Calculated properties

According to rigid-ion Morse (force field), ZrSnGeSiO$_{8}$ (space group Pm) (remark: doubtful: the cell and its end members may not have kept one structure) has an energy of mixing from Sn2GeSiO8 and Zr2GeSiO8 in the Pm structure of 0.675 meV/atom.